DFT results

formula; method; remark; migration barrier of the pair of substitutional Al and a vacancy on Ir sites (along [001]) [eV]; migration barrier of the pair of substitutional Al and a vacancy on Ir sites (along [1-20]) [eV]; migration barrier of the Al interstitial or interstitialcy (along [001]) [eV]; migration barrier of the Al interstitial or interstitialcy (along [1-20]) [eV]
Al grain-boundary diffusion in fcc Ir along the Σ5 (210)[001] symmetric tilt boundary; r2SCAN meta-GGA; this method missed its lab check; 1.44; 1.90; 1.53; 2.21